gaseous Nb(O)Et3, name: triethyloxoniobium
functional: binary-encounter-Bethe (BEB) theory on Hartree-Fock orbitals with an ωB97M-V threshold
remark: not checked against measurements
total electron-impact ionization cross section Q_ion(10 eV): 0.294 Å²
total electron-impact ionization cross section Q_ion(12 eV): 1.20 Å²
total electron-impact ionization cross section Q_ion(15 eV): 3.06 Å²
total electron-impact ionization cross section Q_ion(20 eV): 7.98 Å²
total electron-impact ionization cross section Q_ion(30 eV): 15.2 Å²
total electron-impact ionization cross section Q_ion(50 eV): 21.3 Å²

gaseous TiCl3(acac), name: (acetylacetonato)trichlorotitanium
functional: binary-encounter-Bethe (BEB) theory on G0W0 levels//ωB97X-D3(BJ)
remark: not checked against measurements
total electron-impact ionization cross section Q_ion(10 eV): 0.0141 Å²
total electron-impact ionization cross section Q_ion(12 eV): 0.837 Å²
total electron-impact ionization cross section Q_ion(15 eV): 4.15 Å²
total electron-impact ionization cross section Q_ion(20 eV): 10.6 Å²
total electron-impact ionization cross section Q_ion(30 eV): 19.8 Å²
total electron-impact ionization cross section Q_ion(50 eV): 27.4 Å²

gaseous GaMe2(OMe), name: methoxodimethylgallium
functional: binary-encounter-Bethe (BEB) theory on Hartree-Fock orbitals with an ωB97M-V threshold
remark: not checked against measurements
total electron-impact ionization cross section Q_ion(10 eV): 0.0291 Å²

gaseous Sb(vinyl), name: vinylantimony
functional: binary-encounter-Bethe (BEB) theory on G0W0 levels//ωB97X-D3(BJ)
remark: not checked against measurements
total electron-impact ionization cross section Q_ion(10 eV): 0.632 Å²
total electron-impact ionization cross section Q_ion(12 eV): 1.69 Å²
total electron-impact ionization cross section Q_ion(15 eV): 3.28 Å²
total electron-impact ionization cross section Q_ion(20 eV): 5.70 Å²
total electron-impact ionization cross section Q_ion(30 eV): 8.68 Å²
total electron-impact ionization cross section Q_ion(50 eV): 10.4 Å²